Calculated properties

1. Al3AsInSb3 [P3m1]: DFT (LDA) elastic stiffness constant C44 23.61 GPa, Poisson's ratio (Voigt–Reuss–Hill average) 0.283, H_V (empirical estimate) 4.277 GPa, longitudinal sound speed in the polycrystalline material 4.466 km s⁻¹, S-wave velocity of the polycrystalline material 2.455 km s⁻¹, Debye temperature from elastic wave velocities 268.0 K
2. In2MgSSe3 [P1]: DFT (LDA) ΔE_f -0.8 eV/atom